DFT results

According to GGA-PBEsol, Ti7As2S2 [Imm2] has a density of states within about 0.4 eV of the Fermi energy of 0.646 states/eV per atom. According to r2SCAN+rVV10+SOC, neutral Cu at an interstitial site (Cu$_\text{i}$) in Ta$_2$W$_2$SSe$_7$ [Pm] (24-atom cell) has a density of states within about 0.4 eV of the Fermi energy of 0.372 states/eV per atom. According to MS-B86bl, Zr at the Hf position (ZrHf) (site 1 of 3) in Hf$_5$N$_4$ [R$\bar{3}$m] (1 in 20) has a density of states within about 0.4 eV of the Fermi energy of 0.413 states/eV per atom. At the vdW-DF3-opt1 level, a neutral Fe-site vacancy (VFe) in YFeSi [P4/nmm] (24-atom cell) shows a density of states within about 0.4 eV of the Fermi energy of 0.932 states/eV per atom. At the r2SCAN+D3(BJ)-ATM level, Hg substituting for Zn in Zr4Zn2In5 [P2/m] (25% Hg) shows a density of states within about 0.4 eV of the Fermi energy of 0.425 states/eV per atom. According to r²SCAN, Pd at the In position (PdIn) in L12 Ag$_3$In (1 in 8) has a density of states within about 0.4 eV of the Fermi energy of 0.281 states/eV per atom. According to MS-B86bl, Pt at the Pd position (PtPd) (site 2 of 3) in Ba$_2$Pd$_4$SbBi$_3$ [C222] (1 in 12) has a density of states within about 0.4 eV of the Fermi energy of 0.503 states/eV per atom. According to r2SCAN+rVV10, Au at the Rh position (AuRh) (site 1 of 3) in La$_2$Rh$_5$B$_4$ [Fmmm] (1 in 15) has a density of states within about 0.4 eV of the Fermi energy of 0.373 states/eV per atom. At the r²SCAN level, Sc at the Pd position (ScPd) in pyrite-type PdSe$_2$ (1 in 8) shows a density of states within about 0.4 eV of the Fermi energy of 0.570 states/eV per atom. At the HISS level, Mo at the Ti position (MoTi) in TiNb$_2$Al$_2$ [P4/mbm] (1 in 6) shows a density of states within about 0.4 eV of the Fermi energy of 0.446 states/eV per atom. According to GGA-PBEsol, UReB3 [P63/mmc] has a density of states within about 0.4 eV of the Fermi energy of 0.743 states/eV per atom. At the r²SCAN level, Sc$_9$SbGe$_6$ [P$\bar{3}$1m] (far pair) shows a density of states within about 0.4 eV of the Fermi energy of 0.606 states/eV per atom and a pair association energy (negative favors association) of 0.406 eV. At the SCAN level, Cu$_6$ZnO$_8$ [Fm$\bar{3}$m] shows a density of states within about 0.4 eV of the Fermi energy of 0.456 states/eV per atom. At the HSE level, Hf$_4$SiP [P4/mcc] shows a density of states within about 0.4 eV of the Fermi energy of 0.286 states/eV per atom. At the DFT-LDA level, Y$_2$Ni$_4$AlSi$_3$ [P$\bar{4}$m2] shows a density of states within about 0.4 eV of the Fermi energy of 0.597 states/eV per atom. At the MVS level, MgLaAgSi2 [I-4m2] shows a density of states within about 0.4 eV of the Fermi energy of 0.350 states/eV per atom. At the N12 level, YCo$_4$Ga$_8$ [I4/mmm] shows a density of states within about 0.4 eV of the Fermi energy of 0.699 states/eV per atom. At the HSEsol level, a neutral Ni antisite on the Zr site (NiZr) in Zr$_4$NiGa [I422] (24-atom cell) shows a density of states within about 0.4 eV of the Fermi energy of 0.798 states/eV per atom. According to DFT-LDA, Ag at the Tl position (AgTl) in Li$_5$Tl$_2$ [R$\bar{3}$m] (1 in 8) has a density of states within about 0.4 eV of the Fermi energy of 0.351 states/eV per atom. At the r²SCAN level, a neutral Si-site vacancy (VSi) (next to 4 Mo, 5 Si and 1 W) in TaWMoSi$_6$ [I4mm] (36-atom cell) shows a density of states within about 0.4 eV of the Fermi energy of 0.303 states/eV per atom. At the MGGAC level, MnNi6Cd [P4/mmm] shows a density of states within about 0.4 eV of the Fermi energy of 0.690 states/eV per atom, a degree of spin polarisation around E$_F$ of -49.06 % and a maximum local spin moment of 3.696 Bohr magnetons. At the HSE level, Sc at the Zr position (ScZr) in Zr$_4$AuAs [P4/mcc] (1 in 16) shows a density of states within about 0.4 eV of the Fermi energy of 0.635 states/eV per atom. At the HSE level, IrPt$_2$Al$_4$ [C2/m] shows a density of states within about 0.4 eV of the Fermi energy of 0.118 states/eV per atom. At the HSEsol level, L12 TaRh$_3$ shows a density of states within about 0.4 eV of the Fermi energy of 0.376 states/eV per atom.